DFT results

[r²SCAN+rVV10] bare Ru(0001), reaction Hf(OtBu)4 → C16H35HfO4* + H* (by C-H scission; Hf(OtBu)4 = tetrakis(tert-butoxo)hafnium) at a full inhibitor layer of butanal (bound by butanal → C4H7O* + ½ H2; 3.8 per nm²), 1.57 nm² cell (remark: the inhibitors move aside, over an unknown barrier): reacting C–H bond distance at the saddle point = 1.84 angstrom, reacting H–Ru bond distance at the saddle point = 1.74 angstrom, reacting C–Ru bond distance at the saddle point = 2.30 angstrom